r²SCAN gives Hf$_2$Pd$_6$Au (space group C2/m) a lightness (L*) of 76, a redness (a*) of 0.00, a colour coordinate b* of 0.00 and a C* of 0.00. r²SCAN predicts that Mg$_9$InAl$_2$ (space group P4/mmm) has a formation energy per atom of 0.0 eV atom⁻¹. r2SCAN+rVV10 shifted to the HSE06 gap predicts that BaTe$_2$F$_{10}$ (space group C2/c) has a refractive index at 589 nm for light polarized at 8° to a of 1.61, an index of refraction for b-polarized light (589 nm) of 1.67 and a refractive index approximately perpendicular to (001) at a wavelength of 589 nm of 1.70. r²SCAN predicts that Ca$_2$CuRhN$_2$ (space group Pmmm) has a calculated band gap E$_g$ of 0.0 eV. r²SCAN predicts that Y$_4$PtAg$_3$ (space group Pmm2) has a number of 4d electrons per yttrium atom in filled states of 2.1, a mean energy of the filled yttrium 4d states measured from the Fermi level of -2.04 eV, a number of 5d electrons per platinum atom in filled states of 9.0, a mean energy of the filled platinum 5d states measured from the Fermi level of -3.47 eV, a number of 4d electrons per silver atom in filled states of 9.7 and a mean energy of the filled silver 4d states measured from the Fermi level of -5.50 eV. r²SCAN predicts that ZrNi$_2$Ir (space group P4/mmm) has a density of electronic states at ε$_F$ of 0.68 per eV per atom. r²SCAN gives TiNbMn2 (space group P4/mmm) a real part of the dielectric constant at a wavelength of 633 nm of 17 and an ε$_2$ at 633 nm of 29. r2SCAN shifted to the HSE06 gap predicts that CsRhS$_2$ (space group R$\bar{3}$m) has a long-wavelength index of refraction of 2.88, an optical dielectric constant of 8.32, a refractive index at 589 nm of 3.37, a long-wavelength birefringence of 0.544, a birefringence at a wavelength of 589 nm of 0.844 and a photon energy hν at the 1 per micron onset of direct absorption of 2.33 eV. r²SCAN gives ZrSiS (space group P4/nmm) an imaginary part of the interband dielectric function at 3 eV of 12 and an imaginary part of the interband dielectric function at 5 eV of 12. r²SCAN predicts that K$_2$Cu$_3$Ge$_5$O$_{14}$ (space group P$\bar{1}$) has a formation energy per atom of -1.6 eV atom⁻¹. r²SCAN predicts that Sc$_2$AuAl (space group Amm2) has an electronic density of states N(E$_F$) with SO coupling of 0.59 per eV per atom. r²SCAN predicts that SrPtZn (space group Pnma) has a lightness (L*) of 79, a redness (a*) of -7, a colour coordinate b* of 7 and a C* of 10.